Computed values

cadmium germanium phosphide chalcopyrite / GGA-PBEsol (remark: without LO-TO splitting) / ω_max(Γ): 377 cm^-1
AgCu3 (Pmmm) / r²SCAN / atomic volume: 13.0 Å^3/atom
Zr-Au-Zn compound Zr2AuZn (Cmmm) / r²SCAN / atomic volume: 19.0 Å^3/atom
MgCd3HgS5 (R3m) / PET-OMat-S+D3(BJ) (machine-learned potential) / formation energy from the elements: -0.75 eV per atom
Co-Ti-Ni compound Co4Ti3Ni (Im-3m) / r²SCAN / min. optical phonon freq. at Γ (imag. as negative): 70.37 cm^-1
lead germanide (PbGe7) (I-42m) / PET-OMat-S (machine-learned potential) / formation energy from the elements: 0.09 eV per atom
Ag-Zn compound AgZn3 (I4/mmm), keeping the PdZn3 lattice / GGA-PBEsol / DOS within ~0.2 eV of EF: 0.248 states/eV per atom / Drude plasma energy ħω_p averaged over directions: 9.002 eV / bare in-plane plasma frequency ωp,ab: 9.218 eV / Drude plasma energy ħω_p along the c axis: 8.555 eV / product of resistivity and electron mean free path, averaged over directions: 8.676 10⁻¹⁶ Ω m² / in-plane ρλ product: 8.450 10⁻¹⁶ Ω m²
barium aluminum germanide (Ba2Al3Ge) (P-6m2) / GGA-PBEsol / formation energy from the elements: -0.33 eV per atom
NaLiSrSiO4 (I-4), -3% (001) biaxial strain / r2SCAN+D4 / atomic volume: 11.6 Å^3/atom
Al3BN2P2 (P-4m2) / TPSS / calculated minimum direct band gap: 0.524 eV
iron ruthenium silicide (FeRuSi2) (P4/mmm) / WC (remark: doubtful: the average over energy may be far from the value at the Fermi level itself, and can even change the other way) / DOS within ~0.4 eV of EF: 0.303 states/eV per atom
Al3InN2PAs (Pmm2) / DFT-LDA / DOS within ~0.4 eV of EF: 0.141 states/eV per atom
W-Al compound WAl (P4/nmm) / r²SCAN / atomic volume: 15.3 Å^3/atom
Pb2HfTiSe6 (P-1) / PET-MAD-S 1.6 (machine-learned potential) / formation energy from the elements: -1.02 eV per atom
SnSi4Ge2C (Pm), +1% (001) biaxial strain / r2SCAN+SOC / DOS within ~0.2 eV of EF: 0.096 states/eV per atom / strain energy Es: 2.401 meV atom⁻¹ / direction-averaged in-plane stress σip (positive for tension): 1.932 GPa
Pt-Au-Zn compound Pt2AuZn3 (P4/mmm) / GGA-PBEsol / incompressibility: 175 GPa